## Ir7Ni3 (C2/m, No. 12)
BEEF-vdW results
density of states within about 0.2 eV of the Fermi level: 1.436 states/eV per atom
spin polarisation near the Fermi level: 0.90 %
largest spin moment on one atom: 0.460 μB

## BiPd4SbSn2 (I-4m2, No. 119), on the lattice of Au4Sn2BiSb
r²SCAN results
density of states within about 0.2 eV of the Fermi level: 0.526 states/eV per atom

## FeRe3 (P63/mmc, No. 194)
r²SCAN results
density of states within about 0.2 eV of the Fermi level: 0.811 states/eV per atom
spin polarisation near the Fermi level: -46.90 %

## AgAlInSc (Pmmm, No. 47), -0.75% uniaxial strain along [010]
rSCAN results
density of states within about 0.2 eV of the Fermi level: 0.495 states/eV per atom
mean Fermi velocity: 6.504 10⁵ m/s